Task: estimate the PBE result for CoPtNi [P3m1].
Answer: D(E) averaged from about 0.2 eV below to about 0.2 eV above EF 1.210 states/eV per atom, mean Fermi velocity ⟨vF⟩ 3.178 10⁵ m/s, electron spin polarization in an energy window around EF -70.69 % and highest spin moment of any atom 1.905 μB

Task: estimate the r2SCAN+SOC result for a sheet of TiPtSe2Te2 [P3m1] (2 layers).
Answer: D(E) averaged from about 0.2 eV below to about 0.2 eV above EF 0.344 states/eV per atom

Task: estimate the PBEsol result for Cu2LaSn2(100) [P4/nmm, no. 129] (6.7-Å-thick slab) (remark: doubtful).
Answer: D(E) averaged from about 0.2 eV below to about 0.2 eV above EF 0.525 states/eV per atom

Task: estimate the LDA result for the (001) surface of Ni2CuSn [Cmcm] (8.6 Å film).
Answer: D(E) averaged from about 0.2 eV below to about 0.2 eV above EF 0.615 states/eV per atom